{"formula": "silver cadmium sulfide (Ag2CdS2)", "sg": "P2_1/c", "xc": "GGA-PBEsol", "mass per unit volume [g cm⁻³]": 6.606, "mean nearest-neighbour distance [Å]": 2.420, "length of lattice vector a [Å]": 4.075, "Cd-site bond length averaged over the 2 nearest neighbours [Å]": 2.449}
{"formula": "intermetallic Sc5IrGa2", "sg": "I4/mmm", "xc": "r²SCAN", "mass per unit volume [g cm⁻³]": 6.056, "mean nearest-neighbour distance [Å]": 2.867, "length of lattice vector a [Å]": 4.728, "c-axis lattice parameter [Å]": 13.65, "Sc-site bond length averaged over the 14 nearest neighbours [Å]": 3.107}
{"formula": "Pt2MoS4Se2", "sg": "P-6m2", "xc": "r2SCAN+rVV10", "mass per unit volume [g cm⁻³]": 7.044, "mean nearest-neighbour distance [Å]": 2.461, "length of lattice vector a [Å]": 3.385, "c-axis lattice parameter [Å]": 18.35, "Pt-site bond length averaged over the 6 nearest neighbours [Å]": 2.427}
{"formula": "intermetallic Co2Pd2Mn", "sg": "I4mm", "xc": "GGA-PBEsol", "mass per unit volume [g cm⁻³]": 10.09, "mean nearest-neighbour distance [Å]": 2.504, "length of lattice vector a [Å]": 2.703, "c-axis lattice parameter [Å]": 17.37, "Mn-site bond length averaged over the 12 nearest neighbours [Å]": 2.620}
{"formula": "Hf", "sg": "Fm-3m", "xc": "r²SCAN", "mass per unit volume [g cm⁻³]": 13.29, "mean nearest-neighbour distance [Å]": 3.159, "length of lattice vector a [Å]": 4.468, "minimum nearest-neighbour distance for Hf [Å]": 3.159, "experiment": "Hf (α, hexagonal, P63/mmc): density 13.31 g/cm³ (293 K)"}
{"formula": "rocksalt ZnO", "sg": "Fm-3m", "case": "+0.75% uniaxial strain along [001]", "xc": "HSE", "mass per unit volume [g cm⁻³]": 6.908, "mean nearest-neighbour distance [Å]": 2.131, "shortest bond length from O to its first coordination sphere [Å]": 2.131, "maximum distance from O to its first-shell neighbors [Å]": 2.153, "average lateral strain [%]": -0.274, "experiment": "unstrained ZnO (rock salt, Fm-3m): density 6.91 g/cm³"}
{"formula": "intermetallic Ru3Pt2PdNi6", "sg": "Pmm2", "xc": "GGA-PBEsol", "mass per unit volume [g cm⁻³]": 12.94, "mean nearest-neighbour distance [Å]": 2.543, "length of lattice vector a [Å]": 3.689, "unit-cell edge length b [Å]": 3.720, "c-axis lattice parameter [Å]": 10.77, "Ru-site bond length averaged over the 12 nearest neighbours [Å]": 2.593}
{"formula": "intermetallic Ti5Co4Ag", "sg": "P4/mmm", "xc": "GGA-PBEsol", "mass per unit volume [g cm⁻³]": 7.179, "mean nearest-neighbour distance [Å]": 2.569, "length of lattice vector a [Å]": 2.897, "c-axis lattice parameter [Å]": 16.06, "Ag-site bond length averaged over the 12 nearest neighbours [Å]": 2.882}
{"formula": "intermetallic MnCo2Ni", "sg": "I-4m2", "xc": "GGA-PBEsol", "mass per unit volume [g cm⁻³]": 9.331, "mean nearest-neighbour distance [Å]": 2.438, "length of lattice vector a [Å]": 3.448, "c-axis lattice parameter [Å]": 6.932, "Mn-site bond length averaged over the 12 nearest neighbours [Å]": 2.442}
{"formula": "Fe3Co4Si", "sg": "I41/amd", "xc": "r²SCAN", "mass per unit volume [g cm⁻³]": 7.990, "mean nearest-neighbour distance [Å]": 2.439, "length of lattice vector a [Å]": 5.627, "c-axis lattice parameter [Å]": 11.32}
{"formula": "intermetallic TiCo3", "sg": "I4/mmm", "xc": "r²SCAN", "remark": "doubtful", "mass per unit volume [g cm⁻³]": 7.890, "mean nearest-neighbour distance [Å]": 2.508, "length of lattice vector a [Å]": 3.546, "c-axis lattice parameter [Å]": 7.519, "Co-site bond length averaged over the 12 nearest neighbours [Å]": 2.559}
{"formula": "zirconium gallium fluoride (ZrGa2F8)", "sg": "C2/m", "xc": "HSE", "mass per unit volume [g cm⁻³]": 3.978, "mean nearest-neighbour distance [Å]": 1.964, "length of lattice vector a [Å]": 8.648, "unit-cell edge length b [Å]": 7.170, "c-axis lattice parameter [Å]": 5.162, "cell angle beta (conventional cell) [degrees]": 93.57}
{"formula": "TiIrCo4", "sg": "F-43m", "case": "+1.2% uniaxial strain along [001]", "xc": "GGA-PBEsol", "mass per unit volume [g cm⁻³]": 11.19, "mean nearest-neighbour distance [Å]": 2.439, "shortest bond length from Ti to its first coordination sphere [Å]": 2.710, "maximum distance from Ti to its first-shell neighbors [Å]": 2.841, "average lateral strain [%]": -0.384}
{"formula": "PtV2S2Se4", "sg": "C2/m", "xc": "r2SCAN+D3(BJ)", "mass per unit volume [g cm⁻³]": 6.539, "mean nearest-neighbour distance [Å]": 2.399, "length of lattice vector a [Å]": 12.13, "unit-cell edge length b [Å]": 3.155, "c-axis lattice parameter [Å]": 9.866, "cell angle beta (conventional cell) [degrees]": 114.4}
{"formula": "Ag2GeSiTe4", "sg": "Ama2", "xc": "r²SCAN", "mass per unit volume [g cm⁻³]": 5.338, "mean nearest-neighbour distance [Å]": 2.634, "length of lattice vector a [Å]": 9.033, "unit-cell edge length b [Å]": 8.914, "c-axis lattice parameter [Å]": 12.78}
{"formula": "Ba2Mg6Si2Ge", "sg": "Cm", "xc": "r²SCAN", "mass per unit volume [g cm⁻³]": 3.190, "mean nearest-neighbour distance [Å]": 2.872, "length of lattice vector a [Å]": 16.93, "unit-cell edge length b [Å]": 9.219, "c-axis lattice parameter [Å]": 8.464, "cell angle beta (conventional cell) [degrees]": 120.0}